PBEsol run on TiSiN2O [Cc], -1.2% biaxial strain in the (001) plane finished: strain energy = 2.580 meV atom⁻¹, average in-plane stress (σxx + σyy)/2 (tensile > 0) = -2.377 GPa